First-principles data

Compound, Symmetry, expt., Method, Result
Cl6ReV, P-31m, -, r2SCAN+U, mass per unit volume 3.39 g/cm³
Al3Fe8V5, Pm-3m, -, DFT-r2SCAN, net magnetic moment μ 0.00 Bohr magnetons per atom
Al4BaPtSi2, P4/mmm, -, DFT-PBE, volume per atom 19.5 Å³ per atom
Li6NbPS8, P-42m, -, DFT-HSE06, calculated energy gap 3.11 eV
Br6MgZr2, P-3m1, -, rev-vdW-DF2, volume per atom 25.2 Å³ per atom
Ni5Pt4V3, I-4m2, -, DFT-r2SCAN, highest magnetic moment on any atom 0.87 μB; net magnetization 0.00 T; absolute spin polarisation at the Fermi level 0.0 %; energy gain of the FM state over the most stable alternative spin configuration -16 meV per magnetic atom
Fe2SiO4F, C2/c, -, r2SCAN+U, ΔE_f -2.31 eV/atom
RhTe2I, Pca21, -, PBE+D3, mass per unit volume 7.55 g/cm³
HfTaRu2Sb2, I-42d, -, DFT-PBE, mass per unit volume 10.93 g/cm³; ΔE vs. competing phases 26 meV per atom; energy of cohesion 6.00 eV/atom; N(E_F) 1.10 per eV per atom
CoNiSe2, P4/nmm, -, DFT-r2SCAN, ΔE_f -0.23 eV/atom
BaF3H, P21/m, BaF3H (phase not stated): density 4.603 g/cm³, r2SCAN+rVV10, mass per unit volume 4.73 g/cm³; ΔE vs. competing phases -42 meV per atom; energy of cohesion 4.72 eV/atom
Ca2MgSi2O7, C2/c, "Ca2MgSi2O7 (akermanite, P-421m): formation enthalpy -3865.6 kJ/mol (298 K, calorimetry)", DFT-r2SCAN, ΔE_f -3.16 eV/atom